Cd3In2F8 (C2/m)
functional: r²SCAN+rVV10 shifted to the HSE06 gap
computed absorption onset energy minus bandgap: 0.26 eV
optical absorption edge at 10 μm⁻¹ (direct transitions only): 3.41 eV
linear absorption coefficient (direct transitions, 589 nm): 0.00 per μm
ideal solar conversion efficiency of a 0.5 micron thick PV cell without phonon-assisted absorption: 6.8 %

tetragonal MoNaK2O4 (#82)
functional: r²SCAN+U shifted to the HSE06 gap
computed absorption onset energy minus bandgap: 0.15 eV
optical absorption edge at 10 μm⁻¹ (direct transitions only): 5.18 eV
linear absorption coefficient (direct transitions, 589 nm): 0.00 per μm
ideal solar conversion efficiency of a 0.5 micron thick PV cell without phonon-assisted absorption: 9.2 %